Calculated properties

InGaZnO4 (amorphous, quench rate = 3 K/ps), metal atom (of those within 4 Å) whose 1s level changes most at interstitial H (charge +1) by r2SCAN ΔSCF (remark: not checked against measurements; a learned potential made the glass; without the cell's charged background, about 0.2 eV higher per unit of positive charge; most sites include a lasting rearrangement of the glass) => core-level Zn 2p binding-energy shift (relative to its element's mean in the defect-free film, mean over 6 sites where that is Zn) 0.18 eV, core-level Zn 2p binding-energy shift (relative to its element's mean in the defect-free film, lowest of 6 sites where that is Zn) -0.19 eV, core-level Zn 2p binding-energy shift (relative to its element's mean in the defect-free film, highest of 6 sites where that is Zn) 0.70 eV